{"compound": "Ba₆RhIn₂", "space_group": "No. 14", "method": "r2SCAN", "C44 [GPa]": 10.7, "C55 [GPa]": 9.2, "C66 [GPa]": 8.6, "C15 [GPa]": -0.6, "C25 [GPa]": -0.1, "C35 [GPa]": 0.1}